Simulation summary

| compound | space group | system | theory | remark | electronic density of states near the Fermi level (within about 0.4 eV) [states/eV per atom] |
|---|---|---|---|---|---|
| Sn5Se6 | C2/m | - | LAK | - | 0.361 |
| yuanjiangite (AuSn) | - | Au-site Cd (Cd(Au)), 1 of 16 replaced | HSEsol | doubtful | 0.296 |